compound & symmetry & functional & formation enthalpy [eV per atom] \\
\hline
MnNa3S6Y2 & C2/m & DFT-r2SCAN & -1.76 \\
MnCaF$_{4}$ & C2/c & r²SCAN+U & -3.59 \\
Na3PtO4 & P2/c & DFT-r2SCAN & -1.29 \\
Sc2Hf3Co2 & C2/m & DFT-r2SCAN & -0.17 \\
Cu$_{4}$Dy$_{3}$Ge$_{4}$ & Immm & DFT-r2SCAN & -0.70 \\
SnPt$_{2}$Ba$_{2}$ & C2/c & DFT-r2SCAN & -0.89 \\
Zn$_{15}$Pt$_{2}$Y$_{2}$ & R$\bar{3}$m & DFT-r2SCAN & -0.40 \\
Y$_{6}$As$_{2}$PSe$_{3}$ & C2/m & DFT-r2SCAN & -2.00 \\